| Formula | Space group | Theory | Volume [Å³/atom] |
|---|---|---|---|
| Y-Cu-Sn compound Y$_3$Cu$_6$Sn$_5$ | Immm | r2SCAN | 19.3 |
| barium magnesium fluoride Ba$_2$Mg$_3$F$_{10}$ | C2/m | r2SCAN | 13.2 |
| FeCrTeO6 | P42nm | r2SCAN+U | 10.6 |
| LiFeSiO4 | Pna21 | r2SCAN | 16.5 |
| magnesium chromium niobium oxide Mg$_2$CrNb$_2$O$_8$ | C2/c | r2SCANh | 11.2 |
| Sc4RhZn | F-43m | r2SCAN | 20.1 |
| TaNb | Cmmm | r2SCAN | 18.0 |
| SrNi3Ge2 | P63/mmc | r2SCAN | 16.6 |
| ordered LiMg$_{0.25}$Hg$_{0.75}$ | Immm | r2SCAN | 18.3 |
| magnesium gallium nitride MgGa$_2$N$_2$ | R$\bar{3}$m | r2SCAN | 11.6 |
| Lu$_2$SiI$_2$ | R$\bar{3}$m | r2SCAN+D4 | 30.9 |
| BaW$_2$O$_{12}$As$_2$ | P2$_1$/c | r2SCAN | 14.6 |